DFT results

- TiVSn2S8 [P2/m, no. 10]: PBEsol+DMFT maximum dynamically screened moment of a d shell in the paramagnetic state 0.882 Bohr magnetons, largest instantaneous d-shell magnetic moment 1.868 Bohr magnetons, quasi-particle mass in units of the bare band mass 1.723
- MoBr4 [C2/m, no. 12]: PBEsol+DMFT maximum dynamically screened moment of a d shell in the paramagnetic state 0.817 Bohr magnetons, largest instantaneous d-shell magnetic moment 1.885 Bohr magnetons, quasi-particle mass in units of the bare band mass 1.683
- A15 Cr: PBEsol+DMFT maximum dynamically screened moment of a d shell in the paramagnetic state 0.135 Bohr magnetons, largest instantaneous d-shell magnetic moment 1.989 Bohr magnetons, quasi-particle mass in units of the bare band mass 1.260
- CrIr3 [Pm-3m]: PBEsol+DMFT maximum dynamically screened moment of a d shell in the paramagnetic state 0.996 Bohr magnetons, largest instantaneous d-shell magnetic moment 2.251 Bohr magnetons
- MnS2 [R-3m, no. 166], 2D form, N = 2 layers: PBEsol+DMFT maximum dynamically screened moment of a d shell in the paramagnetic state 2.788 Bohr magnetons, largest instantaneous d-shell magnetic moment 3.087 Bohr magnetons
- Nb3Mo2CrC6 [C2/m, no. 12]: PBEsol+DMFT maximum dynamically screened moment of a d shell in the paramagnetic state 0.765 Bohr magnetons, largest instantaneous d-shell magnetic moment 2.048 Bohr magnetons, quasi-particle mass in units of the bare band mass 1.395
- NaCuMnSe2 [Cm]: PBEsol+DMFT maximum dynamically screened moment of a d shell in the paramagnetic state 4.700 Bohr magnetons, largest instantaneous d-shell magnetic moment 4.732 Bohr magnetons
- BaNiO3 [P63mc, no. 186]: PBEsol+DMFT maximum dynamically screened moment of a d shell in the paramagnetic state 0.025 Bohr magnetons, largest instantaneous d-shell magnetic moment 1.181 Bohr magnetons
- Mn2FeB2(101) surface [P4/mbm, no. 127], 5.1 Å thick film: PBEsol+DMFT maximum dynamically screened moment of a d shell in the paramagnetic state 3.409 Bohr magnetons, largest instantaneous d-shell magnetic moment 3.598 Bohr magnetons
- Zr3CrO [Cmcm]: PBEsol+DMFT maximum dynamically screened moment of a d shell in the paramagnetic state 0.673 Bohr magnetons, largest instantaneous d-shell magnetic moment 2.178 Bohr magnetons, quasi-particle mass in units of the bare band mass 1.253
- MnFe4 [R-3m, no. 166]: PBEsol+DMFT maximum dynamically screened moment of a d shell in the paramagnetic state 1.883 Bohr magnetons, largest instantaneous d-shell magnetic moment 2.653 Bohr magnetons
- K2FeO6I [Fm-3m], neutral Fe-on-I antisite, 40-atom cell: PBEsol+DMFT (remark: not the ground state) maximum dynamically screened moment of a d shell in the paramagnetic state 4.561 Bohr magnetons, largest instantaneous d-shell magnetic moment 4.612 Bohr magnetons
- CuCo2Ge2 [P2/c, no. 13], Al replacing Co (11-fold site), site fraction 1/12: PBEsol+DMFT maximum dynamically screened moment of a d shell in the paramagnetic state 0.227 Bohr magnetons, largest instantaneous d-shell magnetic moment 1.386 Bohr magnetons
- Ca6NbO8 [I4/mmm, no. 139]: PBEsol+DMFT maximum dynamically screened moment of a d shell in the paramagnetic state 0.868 Bohr magnetons, largest instantaneous d-shell magnetic moment 1.474 Bohr magnetons
- Cr5Al8 [R3m]: PBEsol+DMFT maximum dynamically screened moment of a d shell in the paramagnetic state 2.075 Bohr magnetons, largest instantaneous d-shell magnetic moment 2.812 Bohr magnetons
- Pd3Te2(0001) surface [R32, no. 155], 7.9 Å thick film: PBEsol+DMFT maximum dynamically screened moment of a d shell in the paramagnetic state 0.049 Bohr magnetons, largest instantaneous d-shell magnetic moment 0.746 Bohr magnetons, quasi-particle mass in units of the bare band mass 1.045
- Zr2Nb [P4/nmm], (001) surface, 11.3 Å film: PBEsol+DMFT maximum dynamically screened moment of a d shell in the paramagnetic state 0.132 Bohr magnetons, largest instantaneous d-shell magnetic moment 1.752 Bohr magnetons, quasi-particle mass in units of the bare band mass 1.040
- La2MoSTe4 [Pm, no. 6]: PBEsol+DMFT maximum dynamically screened moment of a d shell in the paramagnetic state 0.693 Bohr magnetons, largest instantaneous d-shell magnetic moment 1.949 Bohr magnetons, quasi-particle mass in units of the bare band mass 1.276
- Pd2Mn3Ni2 [Fmm2, no. 42]: PBEsol+DMFT maximum dynamically screened moment of a d shell in the paramagnetic state 3.566 Bohr magnetons, largest instantaneous d-shell magnetic moment 3.717 Bohr magnetons
- ZrMnGe, (001) film, about 14 Å thick (on the ordered crystal's own axes), with Ta for the outermost Zr: PBEsol+DMFT maximum dynamically screened moment of a d shell in the paramagnetic state 0.462 Bohr magnetons, largest instantaneous d-shell magnetic moment 1.930 Bohr magnetons, quasi-particle mass in units of the bare band mass 1.470
- ordered Si0.5Ge0.5 [P63mc, no. 186], vanadium replacing Si (site 1 of 3), site fraction 1/18: PBEsol+DMFT maximum dynamically screened moment of a d shell in the paramagnetic state 2.809 Bohr magnetons, largest instantaneous d-shell magnetic moment 3.149 Bohr magnetons
- τ-Co23B6, As replacing Co (next to 3 B), site fraction 1/23: PBEsol+DMFT maximum dynamically screened moment of a d shell in the paramagnetic state 1.321 Bohr magnetons, largest instantaneous d-shell magnetic moment 1.810 Bohr magnetons
- AlFe9Si6 [C2/m], far pair: PBEsol+DMFT maximum dynamically screened moment of a d shell in the paramagnetic state 1.046 Bohr magnetons, largest instantaneous d-shell magnetic moment 1.967 Bohr magnetons
- RuB [Immm, no. 71]: PBEsol+DMFT maximum dynamically screened moment of a d shell in the paramagnetic state 0.043 Bohr magnetons, largest instantaneous d-shell magnetic moment 1.512 Bohr magnetons, quasi-particle mass in units of the bare band mass 1.141
- CoGa2 [I4/mmm, no. 139]: PBEsol+DMFT maximum dynamically screened moment of a d shell in the paramagnetic state 0.173 Bohr magnetons, largest instantaneous d-shell magnetic moment 1.378 Bohr magnetons, quasi-particle mass in units of the bare band mass 1.310
- Cs2VF4 [I4/mmm, no. 139], O replacing F (next to 1 V), site fraction 1/20: PBEsol+DMFT (remark: not the ground state) maximum dynamically screened moment of a d shell in the paramagnetic state 2.963 Bohr magnetons, largest instantaneous d-shell magnetic moment 2.999 Bohr magnetons
- cubic perovskite BaNbO3, Zr replacing Nb, Zr doping level: 14.3%: PBEsol+DMFT maximum dynamically screened moment of a d shell in the paramagnetic state 0.198 Bohr magnetons, largest instantaneous d-shell magnetic moment 1.485 Bohr magnetons
- FeIr5In4(110) surface [P4/mmm, no. 123], 8.5 Å thick film: PBEsol+DMFT maximum dynamically screened moment of a d shell in the paramagnetic state 2.699 Bohr magnetons, largest instantaneous d-shell magnetic moment 2.892 Bohr magnetons
- Ba3MnSn2O9 [P-3m1, no. 164], Pb replacing Sn, site fraction 1/4: PBEsol+DMFT maximum dynamically screened moment of a d shell in the paramagnetic state 3.008 Bohr magnetons, largest instantaneous d-shell magnetic moment 3.207 Bohr magnetons
- TaIrCo4 [F-43m, no. 216], Fe replacing Co, site fraction 1/16: PBEsol+DMFT maximum dynamically screened moment of a d shell in the paramagnetic state 1.632 Bohr magnetons, largest instantaneous d-shell magnetic moment 2.242 Bohr magnetons
- VNi2Ga [Fm-3m]: PBEsol+DMFT maximum dynamically screened moment of a d shell in the paramagnetic state 0.431 Bohr magnetons, largest instantaneous d-shell magnetic moment 1.926 Bohr magnetons, quasi-particle mass in units of the bare band mass 1.447
- MnRh5Se8 [I-4m2, no. 119], neutral H in an interstitial position, 28 atoms per supercell: PBEsol+DMFT maximum dynamically screened moment of a d shell in the paramagnetic state 3.841 Bohr magnetons, largest instantaneous d-shell magnetic moment 3.971 Bohr magnetons